Ni5LaGe2 in Immm
functional: r²SCAN
Drude plasma frequency: 2.95 eV
rms band velocity at the Fermi level: 2.85 ×10⁵ m/s
product of electrical resistivity ρ and carrier mean free path λ: 17.9 ×10⁻¹⁶ Ω m²
minimum plasma frequency: 2.61 eV
maximum Drude plasma frequency: 3.22 eV
product of bulk resistivity and mean free path (ρ0λ) along the optimal axis: 15.7 ×10⁻¹⁶ Ω m²

Rb3Ge2Br7 in P21/c
functional: r2SCAN+rVV10
4p orbital population per Rb atom (occupied states): 6.0
DOS-weighted average of E − E_VBM over occupied Rb 4p states: -9.87 eV
4s orbital population per Ge atom (occupied states): 1.9
DOS-weighted average of E − E_VBM over occupied Ge 4s states: -6.02 eV
4p orbital population per Ge atom (occupied states): 1.7
4p orbital population per Br atom (occupied states): 5.5

Pb3ZnLa5 in P63/mcm
functional: r²SCAN
5d orbital population per La atom (occupied states): 2.1
centre of gravity of the occupied La 5d states with respect to the Fermi energy: -1.41 eV
4f orbital population per La atom (occupied states): 0.1
centre of gravity of the occupied La 4f states with respect to the Fermi energy: -0.99 eV
3d orbital population per Zn atom (occupied states): 9.9
centre of gravity of the occupied Zn 3d states with respect to the Fermi energy: -7.40 eV

Ta2Nb3Ru2 in C2/m
functional: r²SCAN
unscreened free-carrier plasma energy ħω_p: 4.72 eV
unscreened plasma energy (minimum over polarisation directions): 4.40 eV
lowest plasmon energy: 14.91 eV
plasmonic quality factor −ε1/ε2 at 633 nm: 0.14
solar absorptance of an opaque sample: 35 %
T_vis of a 10 nm film: 14 %